Simulation summary

Calculations on the cubic YHg (1 1 0) surface (space group Pm3̄m) (7.8 Å thick film) with DFT-r2SCAN yield a surface energy of 1.0 J/m².

With DFT-PBE, we obtain for the (010) surface of AgCu2Sn (space group P21/m) (9.0 Å film) a surface energy of 0.7 J/m².